Simulation summary

Formula, Space group, Case, Method, Remark, Result
Ta₄NbMo₅, "P4/mmm, tetragonal", -, SevenNet-l3i5 (machine-learned potential), -, shear modulus (Hill average) 51.40 GPa; Young's modulus (Hill average) 143.5 GPa; elastic constant C11 295.0 GPa; elastic constant C12 196.2 GPa; elastic constant C13 196.1 GPa; elastic constant C33 295.0 GPa
KLuTe₂, "R3̄m, rhombohedral", -, r2SCAN, -, electron effective mass 0.46 m_e
W2Mo2Se3Te5, P3m1, "-4.5% biaxial strain in the (0001) plane, other dimensions held", r2SCAN+rVV10, -, mean distance to the nearest neighbour 2.605 Å; shortest distance from W to its first shell of neighbours 2.523 Å; longest distance from W to its first shell of neighbours 2.698 Å
BaAg₂SnSe₄, "P4̄2c, tetragonal", -, MS1, doubtful: the cell's symmetry or starting geometry may have kept it from a lower structure, density of states within about 0.4 eV of the Fermi level 0.328 states/eV per atom
BaAg₂Ge₂, "I4/mmm, tetragonal", "+2.4% strain along [100], no Poisson relaxation", r2SCAN, -, "density of states within about 0.2 eV of the Fermi level 0.363 states/eV per atom; energy relative to the unstrained cell 4.025 meV/atom; uniaxial stress, positive in tension 2.459 GPa"
Mg4Zn2S3Te3, P3m1, at 3 GPa, r2SCANh, -, computed band gap 2.62 eV
wolframite-type MgWO4, P2/c, "+1% biaxial strain in the (001) plane, other dimensions held", BLYP, -, electron effective mass 2.12 m_e
Ta₂Cr₂AlC₃, "P6₃/mmc, hexagonal", -, LDA, -, density of states within about 0.4 eV of the Fermi level 0.567 states/eV per atom; spin polarisation near the Fermi level 3.10 %; largest spin moment on one atom 0.309 μB